First-principles data

| crystal | space group | system | method | calculated band gap [eV] |
|---|---|---|---|---|
| rhombohedral LuAlO3 | R3c | - | GGA-PBEsol | 5.28 |
| CuCrSe2 | R3m | (11-20) surface, 5.5 Å film | r²SCAN | 0.00 |
| monoclinic ordered Ta0.5Nb1.5VC3 | C2/m | (100) slab, 4.6 Å thick layer | r²SCAN | 0.00 |
| rhombohedral LiScTe2 | R3m | (11-20) slab, 6.9 Å thick layer | HSE | 1.96 |